First-principles data

When the reaction SiCl2(g) + Cl* → SiCl3* (insertion in a surface bond) at a surface Si atom on Cl-covered Si(001)-2×1, strained by −1.5% in its plane (2.29 nm² cell) is calculated with HSE06-D3(BJ)//r2SCAN+rVV10 (remark: not checked against measurements), the adsorption energy prior to reaction, negative for binding is -0.38 eV and the reaction energy relative to the separated reactants is -1.64 eV.
We ran rev-vdW-DF2//r2SCAN+rVV10 on the etch step (*Si)2SiF2 + HF(g) → (*Si)SiF3 + *SiH (HF breaking the Si-Si back bond; once the site has reacted with 1 F2) on Si0.5Ge0.5(100)-(2×1), with one F on each dimer atom (at the Si that starts bonded to F at 1.59, F at 1.59, Si at 2.33 and Si at 2.34 Å, whose 2.34 Å bond breaks, 1.22 nm² cell) (remark: not checked against measurements; one random arrangement of the alloy) and found that its pre-reaction adsorption energy (negative = favorable) is -0.45 eV and its reaction energy from separated reactants to product is -1.10 eV.
When the etch step (*O)2Si(CH3)2 + H2O(g) → (*O)Si(CH3)2(OH) + *OH (H2O breaking the Si-O back bond) on non-crystalline SiO2 carrying 4.1 Si-CH3 moieties per nm² (at the Si that starts bonded to O at 1.64, O at 1.65, C at 1.84 and C at 1.85 Å, whose 1.64 Å bond breaks, 1.45 nm² cell) is calculated with RPBE//r2SCAN+rVV10 (remark: not checked against measurements; one patch of a glass that a learned potential made; one site of one small amorphous model), the pre-reaction adsorption energy (negative = favorable) is -0.01 eV and the energy of reaction from isolated reactants to product at the most favorable site sampled is -1.18 eV.
When the etch step (*N)SiF3 + H2O(g) → *NH + SiF3(OH)(g) (H2O breaking the last Si-N back bond; once the site has reacted with 2 HF) on β-Si3N4(0001) surface with 6.0 OH groups and 6.0 NH groups per nm² (1.50 nm² cell) is calculated with HSE06-D3(BJ)//r2SCAN+rVV10 with a CCSD(T) cluster correction (remark: not checked against measurements; the surface is metastable, as it has a lower form), the pre-reaction adsorption energy (negative = favorable) is -0.55 eV, the energy of the separated products relative to the separated reactants is -0.36 eV, the final-state energy relative to the separated reactants (products still adsorbed) is -1.09 eV and the desorption energy E_des of the volatile product is 0.73 eV.
When the etch step *AlCl + HCl(g) → *AlCl-Cl + H (on 1 Cl) (HCl splitting its H-Cl bond) on alpha-Al2O3 (0001) after chlorination, with 5.1 singly coordinated Cl and 5.1 bridging OH per nm² (1.37 nm² cell) is calculated with RPBE//r2SCAN+rVV10 (remark: not checked against measurements), the pre-reaction adsorption energy (negative = favorable) is 0.41 eV and the energy of the same dissociation (from the separated reactants to its lowest product found, which may be bonded otherwise than in the equation) is 0.60 eV.
We ran HSE06-D3(BJ)//r2SCAN+rVV10 on the reaction H2(g) + Cl* → H* + HCl(g) (exchange with a surface group; the molecule's H atom bonds to the surface group's Cl atom, and the rest of the molecule stays on the surface) at a surface Ga atom at the trench's edge on otherwise adsorbate-free β2(2×4) GaAs(001) (a neighbouring As bears H, 2.55 nm² cell) (remark: not checked against measurements) and found that its adsorption energy prior to reaction, negative for binding is -0.14 eV, its overall reaction energy, from separated reactants to separated products is 1.12 eV, its reaction energy excluding product desorption (separated reactants to adsorbed products) is 0.52 eV and its desorption energy E_des (gaseous product) is 0.60 eV.
When the reaction PH3(g) → PH2* + H* (dissociative adsorption) at the two atoms of one dimer (bare Ge and bare Ge) on clean Ge(001)-(2×1) under −1.5% biaxial strain (2.48 nm² cell) is calculated with rev-vdW-DF2//r2SCAN+rVV10 (remark: not checked against measurements), the adsorption energy prior to reaction, negative for binding is -0.83 eV and the reaction energy relative to the separated reactants is -1.18 eV.
When the reaction InCH3(g) + H* → InH(CH3)* (insertion in a surface bond) at a surface Ga atom on H-passivated GaN(0001) (H on three top atoms in four, 1.05 nm² cell) is calculated with HSE06-D3(BJ)//r2SCAN+rVV10 (remark: not checked against measurements), the adsorption energy prior to reaction, negative for binding is -2.42 eV.